First-principles data

* Hf2TaMoSi2 (space group Pmn21), neutral Si vacancy (next to 5 Hf, 1 Mo and 3 Ta), 24-atom cell, from the pure elements: r2SCAN E_form 4.35 eV
* trigonal Ba2Ag (space group No. 164), Cd_Ag, 1 in every 9 substituted: r2SCAN+SOC electronic DOS in a window of about ±0.4 eV centered on the Fermi energy 1.050 states/eV per atom
* double perovskite Ba2YNbO6: AM05 (remark: doubtful: it includes the strain energy of another functional's geometry) formation energy -3.21 eV atom⁻¹
* double perovskite La2NiTiO6: r2SCAN formation energy -3.21 eV atom⁻¹
* (110) orthorhombic AuAg3 surface (space group No. 63), t_film = 9.9 Å: rMS-RPBEl (remark: doubtful: it includes the strain energy of another functional's geometry) surface formation energy 1.05 J m-2
* HfNiSi (space group R-3m), (10-11) surface, 7.0 Å film: r2SCAN+rVV10 surface formation energy 2.34 J m-2
* cubic Tl2VCl6 (space group No. 225): PBEsol net magnetic moment μ 0.11 μB per atom
* monoclinic NaSbS2 (space group C2/c), (001) surface, 8.5 Å film: PBEsol surface formation energy 0.26 J m-2
* CuSn4 (space group P4/nbm), (100) surface, 9.4 Å film: HSEsol+SOC work function 4.42 eV
* Y3RuAl3Sn2 (space group P-62m), (10-10) surface, 6.2 Å film: PBEsol surface formation energy 1.23 J m-2
* TiZnGa, (11-20) thin film, about 8 Å thick, with lead in place of the outermost gallium: HSE06 theoretical energy band gap 0.00 eV
* (001) tetragonal AuCu3Al2 surface (space group No. 141), t_film = 5.7 Å: r2SCAN+rVV10 (remark: doubtful) electronic DOS in a window of about ±0.2 eV centered on the Fermi energy 0.262 states/eV per atom
* In6AsSb5 (space group P1): r2SCAN lattice parameter along the a axis 4.580 Å, unit-cell parameter b 9.175 Å, lattice constant c 10.27 Å
* orthorhombic Y3Pd (space group No. 62): PBEsol formation energy -0.47 eV atom⁻¹
* anatase HfO2 (space group I41/amd), (110) surface, 7.0 Å film: HSE06@PBE EA 2.05 eV [lab value: HfO2 (phase not stated): electron affinity = 2.5 eV]
* Y7Co2Te2 (space group Imm2), Se substituting for Te (8-fold site), 1 in 6: HSE06 electronic DOS in a window of about ±0.4 eV centered on the Fermi energy 0.623 states/eV per atom
* Ta2RuCoSi2 (space group R-3m), (11-20) surface, 5.9 Å film: PBEsol electronic DOS in a window of about ±0.2 eV centered on the Fermi energy 0.853 states/eV per atom
* CoNiAg14 (space group Cmmm): EAM (force field) transverse wave speed cT in a polycrystalline solid 1.871 km/s, Debye temperature from elastic constants 246.6 K
* (10-10) hexagonal Y2PdAs2 surface (space group No. 186), t_film = 3.7 Å: r2SCAN work function 3.90 eV
* Pb4S2SeTe (space group C2/m), (100) surface, 7.0 Å film: LDA (remark: doubtful: it includes the strain energy of another functional's geometry) surface formation energy 0.80 J m-2
* tetragonal Y3Ru2Zn (space group No. 123): PET-OMat-S (machine-learned potential) c44 28.32 GPa, Voigt-Reuss-Hill Poisson ratio ν_VRH 0.330, polycrystalline P-wave velocity 4.189 km/s, transverse wave speed cT in a polycrystalline solid 2.110 km/s, Debye temperature from elastic constants 255.5 K
* Y3Au2Zn3, (010) thin film, thickness: approx. 10 Å, indexing: ordered cell, substitution: Gd for outermost Y: HSE06 work function 3.12 eV
* (100) tetragonal La2AgSn2 surface (space group No. 127), t_film = 15.2 Å: PET-OMat-S (machine-learned potential) surface formation energy 0.82 J m-2
* Zr2WMoS8 (space group Pm), Hf substituting for Zr (site 2 of 2), 1 in 8: HSE06+D3(BJ) (remark: doubtful: it includes the strain energy of another functional's geometry) substitution energy E_sub 0.08 eV